DFT results

[DFT (r2SCAN)] TiPd3Zn2 (P-3m1) (remark: the magnetic order is undecided): net magnetic moment μ = 0.0 μB/atom